A $\mathrm{Si_{P}}$ center (next to 1 Al and 3 Ga) in rhombohedral Ga$_{2}$Al$_{3}$N$_{3}$P$_{2}$ (space group R3m) (1 in 8) was studied in r²SCAN+SOC (remark: doubtful), where its substitution energy equals 1.79 eV.
A $\mathrm{Pb_{Mg}}$ center in magnesium metagermanate ilmenite (1 in 8) was studied in DFT (PBEsol), where its substitution energy equals 5.63 eV.
Within vdW-DF2, a $\mathrm{Ca_{Ti}}$ center in beta-aluminium titanate (space group Cmcm) (1 in 6) (remark: doubtful: it includes the strain energy of another functional's geometry) is found to have a substitution energy of 4.94 eV.
Within r²SCAN+SOC, a $\mathrm{Hf_{Sc}}$ center in tetragonal Sc$_{2}$PdAu (space group P4/mmm) (1 in 16) (remark: doubtful: it includes the strain energy of another functional's geometry) is found to have a substitution energy of 0.73 eV.
A $\mathrm{Lu_{Sc}}$ center in tetragonal BaScAu (space group P4/nmm) (1 in 8) was studied in hybrid DFT (HSE06) (remark: doubtful: it includes the strain energy of another functional's geometry), where its substitution energy equals -0.09 eV.
Within vdW-DF, a $\mathrm{Ni_{Pd}}$ center (4-fold site) in orthorhombic BaPd$_{2}$P$_{2}$ (space group Cmme) (1 in 12) (remark: doubtful: it includes the strain energy of another functional's geometry) is found to have a substitution energy of 0.35 eV.
Within DFT (r2SCAN), Zn substituting for In in Sc3Pd2In3 (space group P-62m) (1 in 9) is found to have a substitution energy of 0.51 eV.
A $\mathrm{Li_{Cu}}$ center (next to 10 Cu and 2 Rh) in tetragonal RhCu$_{8}$ (space group I4/mmm) (1 in 24) was studied in DFT (PBEsol), where its substitution energy equals -0.18 eV.
Zn substituting for Pd in VPd12 (space group Im-3) (1 in 24) was studied in DFT (r2SCAN), where its substitution energy equals -1.25 eV.
Within DFT (r2SCAN), a $\mathrm{Rh_{Co}}$ center in tetragonal VCoPtPd (space group I$\bar{4}$m2) (1 in 8) (remark: doubtful) is found to have a substitution energy of -0.33 eV.
Within DFT (r2SCAN), a $\mathrm{Na_{Ti}}$ center in rhombohedral BTO (1 in 7) is found to have a substitution energy of 10.33 eV.
Within HSE06+D3(BJ), a $\mathrm{Cl_{S}}$ center (next to 2 Mo and 1 Nb) in monoclinic NbMo$_{3}$S$_{3}$Se$_{5}$ (space group Cm) (1 in 6) is found to have a substitution energy of -0.28 eV.
A $\mathrm{Si_{Ga}}$ center in trigonal In$_{3}$GaAl$_{4}$P$_{8}$ (space group P3m1) (1 in 4) was studied in hybrid DFT (HSE06) (remark: doubtful: it includes the strain energy of another functional's geometry), where its substitution energy equals 1.68 eV.
Br substituting for S (next to 1 Ag, 2 Y and 1 Zr) in YAgZrS4 (space group Imma) (1 in 16) was studied in DFT (r2SCAN), where its substitution energy equals 0.16 eV.
Se substituting for O (next to 4 Mg and 2 Zn) in MgZnO2 (space group P2/m) (1 in 16) was studied in DFT (r2SCAN) (remark: doubtful), where its substitution energy equals 6.26 eV.
P_S (next to 1 Mo and 2 Re) in ReMo2NbS8 (space group Pmm2, orthorhombic) (substituted fraction x = 1/16) was studied in r²SCAN+D3(BJ), where its substitution energy equals 0.37 eV.
Within MACE-MPA-0 (machine-learned potential), Ru substituting for Rh in RhTe6I3 (space group R-3c) (1 in 4) (remark: doubtful: it includes the strain energy of another functional's geometry) is found to have a substitution energy of 0.63 eV.
Within DFT (r2SCAN), a $\mathrm{Pd_{Ir}}$ center in hexagonal PuIr$_{3}$B$_{2}$ (space group P6/mmm) (1 in 18) (remark: doubtful: it includes the strain energy of another functional's geometry) is found to have a substitution energy of 0.49 eV.
Within r²SCAN+rVV10, a $\mathrm{Sb_{S}}$ center in triclinic RhSnS (space group P$\bar{1}$) (1 in 12) is found to have a substitution energy of 1.35 eV.
Within GAM, a $\mathrm{Ag_{Mg}}$ center in hexagonal MgCu$_{2}$ (space group P6$_{3}$/mmc) (1 in 12) (remark: doubtful: it includes the strain energy of another functional's geometry) is found to have a substitution energy of 0.29 eV.
Within rVV10, a $\mathrm{Na_{Ti}}$ center in monoclinic ZrTiTe$_{4}$ (space group P2/m) (1 in 4) is found to have a substitution energy of 1.55 eV.
A $\mathrm{Cd_{Ge}}$ center in stannite-type CZGS (1 in 4) was studied in DFT (PBEsol), where its substitution energy equals 0.66 eV.
A $\mathrm{Pd_{Au}}$ center in δ-AuSn (1 in 16) was studied in r²SCAN+D3(BJ)-ATM, where its substitution energy equals -0.78 eV.
Within HSE06+D3(BJ), a $\mathrm{Ge_{In}}$ center (site 1 of 2) in rhombohedral In$_{3}$Te$_{4}$ (space group R$\bar{3}$m) (1 in 12) is found to have a substitution energy of 0.76 eV.